compound  space group  case  functional  remark  result
orthorhombic intermetallic Fe4Pt3Pd  #47  -  EAM (force field)  -  frequency of the lowest Γ-point optical mode (negative values denote imaginary frequencies) 83.19 cm^-1
orthorhombic ordered Mg0.5Cd0.5Pt2Ga  #65  -  vdW-DF2  -  density of states within about 0.2 eV of the Fermi energy 0.385 states/eV per atom
rhombohedral ordered RuSi0.75Ge0.25  #146  uniaxial strain ε = +2.4% along [1-100]  HSE  -  c-axis length 8.211 angstrom; D_calc 8.758 g cm⁻³; average nearest-neighbor distance ⟨dNN⟩ 2.384 angstrom; d_min(Ge–first shell) 2.401 angstrom; longest Ge bond length in the first coordination shell 3.009 angstrom; average strain perpendicular to the loading direction -0.621 %
trigonal Sn3STe5  #156  -  v2-sregTM  -  density of states within about 0.2 eV of the Fermi energy 0.546 states/eV per atom
orthorhombic ordered Sn0.5Ge0.5  #38  uniaxially strained by -1.5% along [100], zero transverse strain  GFN1-xTB (tight binding)  -  total energy per atom referenced to zero strain 1.751 meV per atom; uniaxial stress (+ tensile, − compressive) -1.802 GPa
YInTi2O7  Imma  -  GGA-PBEsol  -  formation enthalpy -2.89 eV/atom
L12 SnNi3  #221  -  LDA  -  density of states within about 0.2 eV of the Fermi energy 0.655 states/eV per atom; ⟨vF⟩ 1.599 10⁵ m/s; G_VRH 95.72 GPa; Hill-averaged Young's modulus 249.3 GPa; elastic constant C11 305.8 GPa; elastic constant C12 162.4 GPa
tetragonal barium aluminum niobium oxide (BaAl2NbO6)  #121  -  AM05  -  density of states within about 0.2 eV of the Fermi energy 0.585 states/eV per atom
hexagonal tin monocarbide  #187  -  TM  -  density of states within about 0.2 eV of the Fermi energy 0.468 states/eV per atom; ⟨vF⟩ 7.921 10⁵ m/s
hexagonal rubidium potassium arsenide (Rb2KAs)  #194  -  r2SCAN-L  doubtful: it includes the strain energy of another functional's geometry  formation enthalpy -0.40 eV/atom
tetragonal vanadium sulfide (V5S2)  #139  -  MACE-MPA-0 (machine-learned potential)  doubtful: it includes the strain energy of another functional's geometry  formation enthalpy -0.50 eV/atom
Sn3Ge4Si3  Imm2  -  r²SCAN  -  calculated band gap Eg 0.30 eV
tetragonal lanthanum cobalt antimonide (LaCoSb)  #109  in the LaCoAs lattice  r²SCAN  -  average nearest-neighbor distance ⟨dNN⟩ 2.601 angstrom; average nearest-neighbor distance at the 3-coordinate Sb site 2.375 angstrom
tetragonal ordered In0.4Ga0.6As0.8Sb0.2  #119  uniaxially strained by +2% along [100], zero transverse strain  PET-OMAD-S (machine-learned potential)  -  total energy per atom referenced to zero strain 2.989 meV per atom; uniaxial stress (+ tensile, − compressive) 1.805 GPa
ZrRu2N  P4/nmm  on the lattice of ZrNb2N  PBEsol+SOC  -  magnetic moment 0.12 Bohr magnetons per atom
rhombohedral intermetallic Sr3Rh7Cu2  #166  -  PET-OMat-S (machine-learned potential)  without LO-TO splitting  highest phonon wavenumber at q = 0 (without LO–TO splitting) 252 cm^-1